formula; space group; system; functional; remark; net unpaired spin inside the atomic Voronoi polyhedron [electrons]
monoclinic HfO2; P21/c; nearest-neighbor S_O–C_O pair, charge -1, spin 1/2, on the O site with 4 Hf at a mean 2.20 Å and the O site with 3 Hf at a mean 2.08 Å, about C1 symmetry, nucleus: C with 4 Hf at 2.17 to 2.26 Å and 1 S at 2.39 Å, part of the defect and with the most spin; r2SCAN on HSE06 geometries; this charge is never the stable one; 0.494
4H-SiC; -; Au_Si defect, 4H polytype, charge -1, spin 1, on the hexagonal site of Si, about Cs symmetry, nucleus: Au with 4 C at 2.13 to 2.14 Å, part of the defect and with the most spin; r2SCAN on HSE06 geometries; the ground state is unsure; 0.441